First-principles data

RPBE on r2SCAN+rVV10 geometries predicts that a wurtzite Al0.67Sc0.33N(0001) film sandwiched between two Al(111) electrodes under short-circuit boundary conditions (8 cation planes thick, ordered alloy with zigzag chains of the rarer cation, fcc Al strained to fit the film, abrupt single-domain model, with 1/3 N removed and 1/3 O added for each outermost cation at its top interface, polarized toward the top interface) (remark: not checked against measurements; an electrode reconstructed) has an out-of-plane electric field in the film (negative if it opposes the polarization) of -2.6 MV/cm.
B3LYP-D4/C-PCM gives the second transition state in the aqueous cleavage of the Si-N bond of Si(NH2)F2-NHSiH3 (a cluster model of silicon nitride) by HF with H3O⁺ (3 further explicit waters, etchant at 1 mol/L, its parts already together, associative path; at this point: 3 H transfers) a Si-N distance (bond to the leaving group) of 1.720 Å and a magnitude of the imaginary frequency of 251 cm-1.
r2SCAN+rVV10 predicts that the Ru/o-Hf0.5Zr0.5O2/Ru stack in short circuit ((111)-oriented Pca2_1 film, (0001)-oriented metal) (4 cation planes thick, ordered alloy, hcp Ru strained to fit the film, abrupt single-domain model, polarization counted from cubic fluorite, planes counted from the interface that the polarization points away from) (remark: not checked against measurements) has an out-of-plane polar cation-anion offset in cation plane 1 of 0.17 Å, an out-of-plane polar cation-anion offset in cation plane 2 of 0.19 Å, an out-of-plane polar cation-anion offset in cation plane 3 of 0.18 Å and an out-of-plane polar cation-anion offset in cation plane 4 of 0.23 Å.
PBE0-D3(BJ)//ωB97X-D3(BJ) gives the gas-phase dissociative ionization e⁻ + NHiPr → iPr⁺ + NH + 2 e⁻ (parent molecule: isopropylaminyl radical) (remark: not checked against measurements) a thermochemical threshold energy at 0 K of 10.64 eV.